Q: What does HSE06 hybrid DFT give for Rb2BaCd2Se2S2 in Cm, #8?
A: The mean nearest-neighbour (NN) separation for selenium is 2.658 Å and the mean nearest-neighbour (NN) separation for sulfur is 2.561 Å.

Task: estimate the r2SCAN+rVV10 result for Sn2Ge2SeSTe2 in Pm, #6.
Answer: mean nearest-neighbour (NN) separation for selenium 2.532 Å

Q: What does r2SCAN meta-GGA give for Rb2SrZn2Se4 in C2/m?
A: The mean nearest-neighbour (NN) separation for selenium is 2.471 Å.

Task: estimate the r2SCAN meta-GGA result for Cu2HfSe3 in P21/m, #11.
Answer: mean nearest-neighbour (NN) separation for selenium 2.391 Å

Q: What does DFT (PBEsol) give for Li2BaSiSSe3 in Cm?
A: The mean nearest-neighbour (NN) separation for selenium is 2.285 Å.

Q: What does rVV10 give for In4SeS7 in Cm?
A: The mean nearest-neighbour (NN) separation for selenium is 2.250 Å and the mean nearest-neighbour (NN) separation for sulfur is 2.387 Å.

Task: estimate the DFT (PBEsol) result for Ba2SiSeS4 in Cm, #8.
Answer: mean nearest-neighbour (NN) separation for selenium 2.231 Å and mean nearest-neighbour (NN) separation for sulfur 2.141 Å